Task: estimate the PBEsol result for MgZn5O6 (P3m1) (+2% biaxial strain in the (0001) plane).
Answer: lattice constant a 3.311 Å, lattice constant c 15.25 Å, density 5.127 g/cm³, mean distance to the nearest neighbour 1.988 Å, shortest distance from Mg to its first shell of neighbours 1.980 Å and longest distance from Mg to its first shell of neighbours 1.994 Å

Task: estimate the PET-MAD-S 1.6 (machine-learned potential) result for ZnRuP2 (R3m).
Answer: elastic constant C44 2.01 GPa and Poisson's ratio (Hill average) 0.467

Q: What does PBE give for BaCa2PAs (P4mm)?
A: The lattice constant a is 5.040 Å, the lattice constant c is 7.230 Å, the density is 2.923 g/cm³, the mean distance to the nearest neighbour is 2.877 Å, the shortest distance from P to its first shell of neighbours is 2.757 Å and the longest distance from P to its first shell of neighbours is 3.044 Å.

Q: What does PBE give for HfZrGe2O8 (P2)?
A: The volume is 12.6 Å³/atom.